Computed values

Calculations on Ca3Rh2Zn (space group R-3c) with r2SCAN yield a plasma frequency ω<sub>p</sub> of 3.69 eV, a r.m.s. Fermi speed of 5.50 ×10⁵ m/s, a ρλ of 21.5 ×10⁻¹⁶ Ω m², a ħω_p,min of 2.46 eV, a maximum Drude plasma frequency of 5.37 eV and a best-axis ρλ of 10.7 ×10⁻¹⁶ Ω m². Calculations on RbNa2MoO4 (space group I-42m) with r2SCAN+U yield an average partial charge on rubidium by Bader partitioning of 0.84 e, an average partial charge on sodium by Bader partitioning of 0.87 e, an average partial charge on molybdenum by Bader partitioning of 2.41 e and an average partial charge on oxygen by Bader partitioning of -1.25 e. With r2SCAN, we obtain for Au1 Mg1 O2 (space group P-1) an energy separation between the two highest valence bands of 0.77 eV. With r2SCAN+rVV10, we obtain for C<sub>30</sub>H<sub>48</sub>O<sub>2</sub> (space group P-1) an energy separation between the two highest valence bands of 1.03 eV. Calculations on Cu1 La2 Mg1 (space group P4/mmm) with r2SCAN yield a width of the hyperbolic frequency range of 0.00 eV and a mean imaginary dielectric constant ε₂ due to interband transitions at wavelengths of 800 to 2500 nm of 33. Calculations on Ag4 Br6 Na1 (space group Amm2) with r2SCAN+rVV10 yield a L* (CIELAB colour) of 34, an a* of -3, a b* (CIELAB color) of -10 and a CIE 1976 a,b chroma of 11. With r2SCAN+U+rVV10, we obtain for I12 V2 W1 (space group C2/m) a calculated energy band gap of 0.00 eV. With r2SCAN+rVV10, we obtain for Gd1 K1 S2 (space group R-3m) an average gadolinium spin moment with its induced spin polarisation included of 7 μ_B. With r2SCAN, we obtain for La2 Pt9 Rh1 (space group Cmmm) a volume of 18.5 Å3/atom. With r2SCAN+rVV10, we obtain for Bi6 In12 Sr1 (space group R-3) an In 5s PDOS per atom integrated over occupied states of 1.3, a mean energy of the filled indium 5s states measured from the Fermi level of -4.79 eV, an In 5p PDOS per atom integrated over occupied states of 1.7, a Bi 6s PDOS per atom integrated over occupied states of 1.8, a mean energy of the filled bismuth 6s states measured from the Fermi level of -10.63 eV and a Bi 6p PDOS per atom integrated over occupied states of 3.2. Calculations on Co2 In1 Zr1 (space group Fm-3m) with r2SCAN (remark: metallic, and in good metals electrons carry most of the heat) yield a B/G of 1.55, a longitudinal acoustic velocity of 5.41 km s⁻¹, a transverse speed of sound of 3.19 km s⁻¹, a mean sound speed of 3.53 km s⁻¹, a Debye temperature θ<sub>D</sub> of 420 K and a κ<sub>min</sub> of 1.0 W/m-K. With r2SCAN, we obtain for Au12 Cu3 V1 (space group P4/mmm) a V 3d partial density of states at the Fermi level per eV per V atom of 2.10, a Cu 3d partial density of states at the Fermi level per eV per Cu atom of 0.052 and an Au 5d partial density of states at the Fermi level per eV per Au atom of 0.13. With r2SCAN+rVV10, we obtain for C7H5AgN4 (space group P21/c) a formation energy from the elements of 0.13 eV per atom. Calculations on Cl6 Ir1 K3 (space group P2<sub>1</sub>/c) with r2SCAN+rVV10 yield a formation energy from the elements of -1.72 eV per atom. In the lab, Cl6 Ir1 K3 (phase not stated) shows a formation enthalpy of -1565 kJ/mol. Calculations on Ac1 Cl6 Cs1 Tl2 (space group R3) with r2SCAN+rVV10 yield an energy separation between the two highest valence bands of 0.41 eV. With r2SCAN+rVV10, we obtain for Ge1 La1 S1 Y1 (space group R3m) a (ρλ)_max (worst transport axis) of 76.2 ×10⁻¹⁶ Ω m². Calculations on Ba5 I4 Sn1 (space group I4/m) with r2SCAN+rVV10 yield a Fermi-level DOS including spin-orbit effects of 0.43 per eV per atom. With r2SCAN, we obtain for Mg3 Ni1 Sr1 (space group Pm-3m) a shortest Mg–Ni bond length of 2.49 Å and a shortest Sr–Mg bond length of 3.52 Å. With r2SCAN+U, we obtain for Fe3 O16 V5 (space group P2) a calculated energy band gap of 0.00 eV. With r2SCAN, we obtain for C1 Mn2 Zn1 (space group P6<sub>3</sub>/mmc) (remark: metallic, and in good metals electrons carry most of the heat) a B/G of 1.43, a longitudinal acoustic velocity of 6.32 km s⁻¹, a transverse speed of sound of 3.80 km s⁻¹, a mean sound speed of 4.20 km s⁻¹, a Debye temperature θ<sub>D</sub> of 555 K and a κ<sub>min</sub> of 1.5 W/m-K. Calculations on Ca2 Ge1 Pd4 Sb3 (space group P-4m2) with r2SCAN yield a Fermi-level DOS including spin-orbit effects of 0.50 per eV per atom. Calculations on Cu2 Li7 N3 (space group R-3m) with HSE06 yield a calculated energy band gap of 1.08 eV. With HSE06, we obtain for Cl8 Fe2 Fr3 (space group C2/m) a magnitude of the largest Fe magnetic moment within atomic spheres of 3.75 μ_B. With r2SCAN+rVV10 shifted to the HSE06 gap, we obtain for Cl6 Na1 Ru1 Tl1 (space group C2) a calculated energy difference ΔE (absorption onset minus band gap) of 0.02 eV, an optical absorption edge at 10 μm⁻¹ (direct transitions only) of 1.65 eV, an absorption coefficient at 589 nm from direct transitions of 1.3 per μm and an ideal PCE at 0.5 μm absorber thickness (direct transitions only) of 26.3 %.